Simulation summary

C<sub>6</sub>H<sub>16</sub>Cu<sub>2</sub>F<sub>4</sub>N<sub>2</sub>O<sub>6</sub>P<sub>2</sub> (P2<sub>1</sub>/c) by r²SCAN+rVV10 => c-axis hole mass m<sub>h</sub>,c 14 mₑ
Hf<sub>5</sub>TiN<sub>5</sub> (C2/m) by r2SCAN => Im ε<sub>inter</sub> at ħω = 0.5 eV 94, Im ε<sub>inter</sub> at ħω = 0.75 eV 57, Im ε<sub>inter</sub> at ħω = 1 eV 41, Im ε<sub>inter</sub> at ħω = 1.25 eV 28, Im ε<sub>inter</sub> at ħω = 1.5 eV 22, Im ε<sub>inter</sub> at ħω = 2 eV 10
Li<sub>2</sub>(O<sub>2</sub>)Br<sub>2</sub> (C2/m) by r²SCAN+rVV10 => net spin moment 0.00 μ_B/atom
Ba<sub>5</sub>In<sub>2</sub>As (I4/mcm) by r2SCAN => average partial charge on barium by Bader partitioning 1.03 e, average partial charge on indium by Bader partitioning -1.53 e, average partial charge on arsenic by Bader partitioning -1.99 e